compound, space group, case, functional, surface energy [J/m2]
CdGaAlSiAs4, "I-4, no. 82", (103) surface, DFT-r2SCAN, 0.79
Au3Hg, "P-3m1, no. 164", (0001) surface, DFT-r2SCAN, 0.53
Sb2PTe3I3, "P31m, no. 157", (10-11) surface, r2SCAN+rVV10, 0.34
Sc3C4, "P4/mcc, no. 124", (100) surface, DFT-r2SCAN, 1.47
Te8S, "C2, no. 5", (100) surface, DFT-r2SCAN, 0.10
NiAl9, "P4/mmm, no. 123", "(103) surface, NM calculation", DFT-r2SCAN, 1.13
Ti2WRe, "Fm-3m, no. 225", (331) surface, DFT-PBEsol, 2.85
AgInS2, "R-3m, no. 166", (11-20) surface, DFT-r2SCAN, 0.40
NiGa2, "Fm-3m, no. 225", "(111) surface, NM calculation", DFT-PBEsol, 1.27
YMnCu4, F-43m, (211) surface, DFT-r2SCAN, 1.56
Pb2FeOsO6, "Imma, no. 74", (011) surface, DFT-r2SCAN, 0.60
Ba2PtTiO6, "Fm-3m, no. 225", (110) surface, r2SCAN+U, 1.46
β-NaFeO2-type MgSnN2, -, (010) surface, DFT-r2SCAN, 1.77
BaCu2Ga2, "I4/mmm, no. 139", (001) surface, DFT-r2SCAN, 0.77
Zn2SiS2, Imm2, (152) surface, DFT-r2SCAN, 0.68
In2Te, "P-3m1, no. 164", (0001) surface, r2SCAN+rVV10, 0.46